We ran PBE0@PBE on Hf3ZrO8 [I-42m] and found that its computed largest energy gap near the Fermi level is 7.152 eV and its computed energy gap between occupied and unoccupied states is 7.152 eV.

When aluminum substituting for indium (site 2 of 2) in InGa₂N₃ [P3m1] (on 1 of 6 sublattice sites) is calculated with HSE06@PBE, the computed largest energy gap near the Fermi level is 1.672 eV and the computed energy gap between occupied and unoccupied states is 1.672 eV.